trigonal K₂H₂IBr₃ (#156) | GGA-PBEsol | formation energy: -1.1 eV/atom
monoclinic La₄Ga₃Si₅ (#8) | r²SCAN | density of states within about 0.4 eV of the Fermi level: 0.415 states/eV per atom
VCo2Al (Fm-3m) | r2SCAN+rVV10 | net magnetic moment: 0.5 μB/atom; vs experimental value: saturation moment per atom = 0.412 μB (L2_1/B2, partial B2 disorder)
Li3Ti3Ir3SnSi2 (Imm2), +2.25% biaxial strain in the (100) plane, other dimensions held | GGA-PBEsol | lowest optical phonon at the zone centre (negative if imaginary): 93.81 cm⁻¹
PtBiTe (Pmn21), on the lattice of PtSbTe | vdW-DF-cx | density of states within about 0.2 eV of the Fermi level: 0.502 states/eV per atom
orthorhombic Cu₂GeSSe₂ (#36), +1.2% biaxial strain in the (010) plane | r²SCAN | longest distance from Se to its first shell of neighbours: 2.448 Å | strain normal to the (010) plane: -0.895 %
cubic HfPtNiZn (#216), +2% biaxial strain in the (111) plane | PET-OMat-S (machine-learned potential) | volume: 16 Å³/atom
monoclinic CdZn₄Al₂ (#12) | GGA-PBEsol | mean distance from the Cd site to its 20 nearest neighbours: 3.262 Å
monoclinic Cd₅NiO₆ (#12) | r2SCAN+rVV10 | volume: 12 Å³/atom
monoclinic Cs₂RbInF₄ (#10) | r²SCAN | formation energy: -2.5 eV/atom
cubic Nb₃Mo₅ (#229) | revTPSS | theoretical band gap: 0.0 eV
orthorhombic Nb₅Mn (#65) | MACE-MPA-0 (machine-learned potential) | bulk modulus: 171 GPa
monoclinic Sn₃Ge₃Se₂Te₄ (#8), at 4.5 GPa | PBE0 | theoretical smallest direct gap: 0.676 eV
tetragonal ZrRuIrSi₂ (#119) | GGA-PBEsol | elastic constant C33: 371.6 GPa | elastic constant C44: 82.26 GPa | Drude plasma energy (mean over directions): 4.770 eV | Drude plasma energy (in the basal plane): 4.197 eV | Drude plasma energy (along c): 5.747 eV | resistivity times mean free path, ρλ (mean over directions): 13.61 10⁻¹⁶ Ω m²
tetragonal AlB₄N₅ (#119) | r²SCAN | volume: 7 Å³/atom
WAlS4 (Cmmm), +3.6% shear strain between [100] and [001] | optPBE-vdW | density of states within about 0.2 eV of the Fermi level: 0.618 states/eV per atom | energy relative to the unstrained cell: 4.779 meV/atom | shear stress: 2.171 GPa